compound, symmetry, system, method, remark, result
TiSi2 (titanium disilicide), "Cmcm, No. 63", "Ag_i diffusion, setting with a shortest and b longest", RPBE on r²SCAN geometries, not checked against measurements, migration barrier (within the (010) plane) 1.47 eV; upper bound on the migration barrier (in all three dimensions) 2.19 eV; solution energy at the highest saddle (against bulk Ag) 5.95 eV
ZrSSe (S-Zr-Se from the bottom) on SnS2 bilayer as its top layer slides from the AbC AbC into the AbC BcA stacking, -, "stacking listed bottom to top, anions in uppercase, layers strained to a common in-plane lattice constant", rev-vdW-DF2, not checked against measurements; sensitive to the choice of valence shells, interlayer binding energy (in AbC AbC stacking) 18.30 meV/Å²; sliding barrier (out of AbC AbC stacking) 26.67 meV per unit cell; sliding barrier per area (out of AbC AbC stacking) 2.256 meV/Å²; sliding barrier (out of AbC BcA stacking) 5.97 meV per unit cell; peak interlayer shear stress (out of AbC AbC stacking) 440 MPa
α-cristobalite SiO2(101) with a single-silanol density of 4.9 nm⁻², -, "band of the bend of OH bonded to Si (mixed with the Si-O stretch of OH bonded to Si; motion of the slab's own bonds; the 5th highest in wavenumber of 6 such; one mode per cell) at the reacting site before the step Si-O-H* + HfCl4 → Si-O-HfCl3* + HCl (earlier: SiCl4 binds at O-H and loses Cl as HCl, then H2O replaces the grafted group's Cl with OH, releasing HCl (three times)), 1.6 nm² surface cell", r²SCAN+rVV10, not checked against measurements, "infrared intensity (per cell, field normal to the surface) 67 km/mol"
zircon-type hafnium orthosilicate, -, "substitutional Y impurity at the Hf site, charge 0, spin 1/2, about C1 symmetry, nucleus: Y with 8 O at 2.21 to 2.39 Å, part of the defect, 4.8 Å from the atom with the most spin", PBEsol on HSE06 geometries, the defect's images may have set the spin's place, net spin on the atom (in its Voronoi cell) 0.002 electrons
the reaction Zr(MeCp)* + H* → Zr* + MeCpH* on Si-terminated ZrSi2(021) (axes c < a < b), -, MeCpH: 1-methylcyclopentadiene, optB88-vdW//rev-vdW-DF2, "the same calculation in rev-vdW-DF2 missed its lab check; the path's real top is probably higher; only an estimate, as no saddle converged", activation barrier from the separately adsorbed reactants 3.00 eV
a-GaZnO (Ga:Zn = 5:1), -, "Ga atom (bonded to 4 O; 3.61 Å from the defect) at an O vacancy (charge +2; the missing O was bonded to 2 Ga and 1 Zn; nearest metals Ga at 1.6 Å, Ga at 2.4 Å, Zn at 2.8 Å, Ga at 3.4 Å and Ga at 3.6 Å)", DFT-r2SCAN, such values missed their lab check; a learned potential made the glass, quadrupole coupling C_Q of ⁷¹Ga -11.1 MHz; field-gradient asymmetry η 0.45
zircon (ZrSiO4), -, "defect pair of a substitutional Y impurity at the Zr site and a substitutional Y impurity at the Zr site, lowest-energy configuration for each charge state", DFT-HSE06, the spin is unsure; the supercell may bias an open shell's anisotropy; not checked against measurements, transition level above the valence band top at a hydrostatic volume change of -1.5% (0/-1) 0.507 eV; transition level above the valence band top at a hydrostatic volume change of +1.5% (0/-1) 0.519 eV; transition level above the valence band top at -2% biaxial strain in the (001) plane (0/-1) 0.454 eV; transition level above the valence band top at +2% biaxial strain in the (001) plane (0/-1) 0.534 eV; transition level above the valence band top at -1% strain under uniaxial stress along [100] in the most favourable orientation (0/-1) 0.537 eV; transition level above the valence band top at +1% strain under uniaxial stress along [100] in the most favourable orientation (0/-1) 0.552 eV
[Mn(C6H5O2)(H2O)4]+ in aqueous media, -, "octahedral, sextet, ligand bound by 1 phenolic O and 1 phenolic OH, protonated at coordinated phenolic O; ligand, in any protonation state: catecholate", ωB97M-V/SMD//B3LYP-D4 with no outer waters, -, intrinsic atomic orbital charge on Mn 1.45 e; intrinsic atomic orbital charge on the catecholate ligand -0.77 e; mean intrinsic atomic orbital charge per water ligand 0.08 e; intrinsic atomic orbital charge on the most positive H 0.434 e; spin population on Mn 4.79
single Mg adatom at a B-type step on Mg(0001), -, -, transition-state theory on r²SCAN+rVV10, "this method missed its lab check on barriers; the prefactor is assumed, and may be tenfold off; only a scale, as the barrier is under 3 kT", rate per path of descending the step by exchange (25 °C) 1.4e+12 s⁻¹; rate per path of descending the step by exchange (100 °C) 1.4e+12 s⁻¹; rate per path of descending the step by exchange (250 °C) 1.5e+12 s⁻¹; rate per path of descending the step by exchange (400 °C) 1.5e+12 s⁻¹
the aqueous cleavage of the Si-N bond of Si(CH3)(NH2)2-NHSiH3 (a cluster model of SiCN) by H2F3⁻, -, "3 further explicit waters, etchant at 1 mol/L, associative path", ωB97M-V/SMD//B3LYP-D4, this method missed its lab check, electronic energy of the product complex relative to the separated reactants -156.1 kJ/mol
a bilayer of WSiGeN4 (N-Si-N-W-N-Ge-N from the bottom) in AbBcBbA CbBaBbC stacking, -, "sites lettered from the bottom, anions in capitals", DFT (LDA), not checked against measurements, energy relative to AbBcBbA BaAcAaB stacking 45.05 meV per unit cell; interlayer spacing between the facing atomic planes 3.106 Å; electrostatic potential step (vacuum above minus below) -963.5 mV; interlayer shear mode of rigid layers 6.1 cm-1; interlayer breathing mode of rigid layers 18.9 cm-1
a-InZnO (In:Zn = 2:1), -, "13 O atoms (those within 4 Å of the defect) at interstitial H (charge -1; as H on metal; nearest metals In at 1.8 Å, In at 2.1 Å, In at 2.4 Å, Zn at 3.0 Å and Zn at 3.1 Å)", DFT-r2SCAN, "not checked against measurements; a learned potential made the glass; usually not the lowest form at this charge; without the cell's charged background, about 0.2 eV higher per unit of positive charge", mean initial-state O 1s binding-energy shift (relative to the same atoms without the defect) -0.19 eV